Calculated properties

- Al3 Au1 Zr2 (R-3m): r²SCAN bulk elastic modulus 134 GPa
- La6C2O2N (C2/m): r²SCAN E_form -1.51 eV atom⁻¹